Calculated properties

At the r2SCAN molecular dynamics level, one impact of a neutral 50 eV Ar atom on pristine (100)-oriented Si₀.₅Ge₀.₅ surface with p(2×2)-ordered asymmetric dimers (incident at 75° from the normal, on a line that passes 1.37 Å from Ge 1.4 Å below the top and 1.78 Å from Si 0.9 Å below the top, slab at 0 K, depths below the host's highest atom, negative above it) (remark: one trajectory, not a mean) shows an instantaneous penetration depth of the projectile at 25.9 fs of -2.37 angstrom, an instantaneous penetration depth of the projectile at 30.1 fs of -2.21 angstrom, an instantaneous penetration depth of the projectile at 72 fs of -0.61 angstrom, an instantaneous penetration depth of the projectile at 99.5 fs of 0.20 angstrom, an instantaneous penetration depth of the projectile at 111 fs of 0.25 angstrom and an instantaneous penetration depth of the projectile at 158.6 fs of -0.49 angstrom.
At the r2SCAN molecular dynamics level, one impact of a neutral 25 eV Ar atom on silicon (100)-(2×1) with each dimer atom bonded to one chlorine, after 3.4 per nm² of the chlorine is replaced by fluorine (incident along the normal, aimed at a point 0.1 Å from the highest Si atom, on a line that passes 0.58 Å from F 1.5 Å above the top and 0.10 Å from Si at the top, slab at 0 K, depths below the host's highest atom, negative above it) (remark: one trajectory, not a mean) shows an instantaneous penetration depth of the projectile at 43.3 fs of -1.64 angstrom, an instantaneous penetration depth of the projectile at 63.8 fs of -1.08 angstrom, an instantaneous penetration depth of the projectile at 144.5 fs of -1.16 angstrom, an instantaneous penetration depth of the projectile at 210.5 fs of -2.37 angstrom, an instantaneous penetration depth of the projectile at 240.5 fs of -2.96 angstrom and an instantaneous penetration depth of the projectile at 301 fs of -4.16 angstrom.
At the r2SCAN molecular dynamics level, one impact of a neutral 25 eV Ar atom on initially bare monoclinic HfO2(-111), after adding 10.7 HCl per nm² (incident along the normal, on a line that passes 1.65 Å from Cl 1.4 Å below the top and 0.67 Å from H 4.0 Å below the top, slab at 0 K, depths below the host's highest atom, negative above it) (remark: one trajectory, not a mean) shows an instantaneous penetration depth of the projectile at 36.9 fs of -0.82 angstrom, an instantaneous penetration depth of the projectile at 42.9 fs of -0.17 angstrom, an instantaneous penetration depth of the projectile at 79.1 fs of 3.17 angstrom, an instantaneous penetration depth of the projectile at 183.7 fs of 3.63 angstrom, an instantaneous penetration depth of the projectile at 365.9 fs of 0.92 angstrom and an instantaneous penetration depth of the projectile at 504 fs of -1.54 angstrom.
According to r2SCAN molecular dynamics, one impact of a neutral 25 eV Ar atom on (0001) surface of α-quartz SiO₂ with 9.7 geminal silanols per nm², after 6.3 OH/nm² have been substituted by F (incident along the normal, on a line that passes 0.42 Å from F at the top and 1.70 Å from H 0.1 Å below the top, slab at 0 K, depths below the host's highest atom, negative above it) (remark: one trajectory, not a mean) has an instantaneous penetration depth of the projectile at 1.2 fs of -3.20 angstrom, an instantaneous penetration depth of the projectile at 7.1 fs of -2.55 angstrom, an instantaneous penetration depth of the projectile at 13 fs of -1.91 angstrom, an instantaneous penetration depth of the projectile at 20.4 fs of -1.22 angstrom, an instantaneous penetration depth of the projectile at 34 fs of -0.64 angstrom and an instantaneous penetration depth of the projectile at 50.2 fs of -0.24 angstrom.
At the r2SCAN molecular dynamics level, one impact of a neutral 50 eV Ar atom on pristine TiN(100) (incident at 55° from the normal, on a line that passes 1.89 Å from N at the top and 1.72 Å from Ti 0.2 Å below the top, slab at 0 K, depths below the host's highest atom, negative above it) (remark: one trajectory, not a mean) shows an instantaneous penetration depth of the projectile at 26.1 fs of -1.77 angstrom, an instantaneous penetration depth of the projectile at 30.5 fs of -1.45 angstrom, an instantaneous penetration depth of the projectile at 43 fs of -0.96 angstrom, an instantaneous penetration depth of the projectile at 60.7 fs of -1.31 angstrom, an instantaneous penetration depth of the projectile at 86.8 fs of -2.79 angstrom and an instantaneous penetration depth of the projectile at 106.1 fs of -4.02 angstrom.
At the r2SCAN molecular dynamics level, one impact of a neutral 5 eV Cl atom on reconstructed adsorbate-free β-Si₃N₄(0001) (incident along the normal, on a line that passes 1.78 Å from N 0.8 Å below the top and 0.46 Å from Si 1.9 Å below the top, slab at 0 K, depths below the host's highest atom, negative above it) (remark: one trajectory, not a mean) shows an instantaneous penetration depth of the projectile at 80.2 fs of -0.39 angstrom, an instantaneous penetration depth of the projectile at 97.5 fs of -0.91 angstrom, an instantaneous penetration depth of the projectile at 115 fs of -1.33 angstrom, an instantaneous penetration depth of the projectile at 136.6 fs of -1.68 angstrom, an instantaneous penetration depth of the projectile at 189.9 fs of -1.84 angstrom and an instantaneous penetration depth of the projectile at 232 fs of -1.75 angstrom.